r2SCAN run on Mg4Pd5Sn (space group P4/mmm, #123) finished: wavelength at the reflectance minimum = 410 nm, reflectance R(λ_dip) = 39 %
r2SCAN run on Hf3Zr4P8 (space group C2/m, #12) finished: wavelength at the reflectance minimum = 510 nm, reflectance R(λ_dip) = 34 %
r2SCAN run on PbIr2O6 (space group P-31m, #162) finished: wavelength at the reflectance minimum = 430 nm, reflectance R(λ_dip) = 14 %
r2SCAN run on Zr2TiAgN (space group P4/mmm, #123) finished: wavelength at the reflectance minimum = 520 nm, reflectance R(λ_dip) = 47 %
r2SCAN run on ZrIr3 (space group P63/mmc, #194) finished: wavelength at the reflectance minimum = 500 nm, reflectance R(λ_dip) = 50 %
r2SCAN run on LiCoGe (space group P4/nmm, #129) finished: wavelength at the reflectance minimum = 460 nm, reflectance R(λ_dip) = 42 %
r2SCAN run on Ti2PdPt3 (space group Cmmm, #65) finished: wavelength at the reflectance minimum = 460 nm, reflectance R(λ_dip) = 55 %
r2SCAN+rVV10 run on Ba3Pd2Bi3 (space group Cmcm, #63) finished: wavelength at the reflectance minimum = 600 nm, reflectance R(λ_dip) = 32 %
r2SCAN run on HfZrPd3 (space group C2/m) finished: wavelength at the reflectance minimum = 500 nm, reflectance R(λ_dip) = 38 %
r2SCAN run on CaNi4Al8 (space group I4/mmm, #139) finished: wavelength at the reflectance minimum = 600 nm, reflectance R(λ_dip) = 44 %
r2SCAN+rVV10 run on La5RhS4 (space group I4/mmm, #139) finished: wavelength at the reflectance minimum = 530 nm, reflectance R(λ_dip) = 21 %
r2SCAN+rVV10 run on BiRhS2 (space group P3m1) finished: wavelength at the reflectance minimum = 510 nm, reflectance R(λ_dip) = 46 %